DFT results

Task: estimate the rev-vdW-DF2 result for AlH(N(CH3)2)2 on a CoAl(110) surface with Al and Co atoms in its terminating layer (remark: some starts fell apart, so it may be short-lived).
Answer: shortest Al–Co bond length between adsorbate and surface 2.38 angstrom, shortest adsorbate-surface Al-Al bond length 2.63 angstrom, shortest N–Al bond length between adsorbate and surface 2.26 angstrom, shortest H–Co bond length between adsorbate and surface 1.54 angstrom, r(Al–N) within the adsorbate 1.90 angstrom and r(C–N) within the adsorbate 1.47 angstrom